Simulation summary

r²SCAN gives Ag2CaZn (space group Cmcm) a reflectivity at 450 nm of 75 %, a reflectivity at 550 nm of 77 %, a reflectivity at 633 nm of 80 % and a reflectivity at 650 nm of 79 %.